Calculated properties

AgInAsI (R3m), (11-20) surface, 8.6 Å film | DFT (LDA) | electron affinity 4.26 eV
GeTe, thin (11-20)-oriented layer, thickness of about 8 Å, with substitution of the outermost Ge by Cd | rev-vdW-DF2 | electron affinity 4.63 eV
WSTe (R3m), sheet, 2 layers | BLYP (remark: doubtful) | electron affinity 5.28 eV
rhombohedral InSbSeTe2 (R3m), atomically thin sheet, 1-layer-thick film | PBE+D3(BJ) (remark: doubtful) | electron affinity 4.26 eV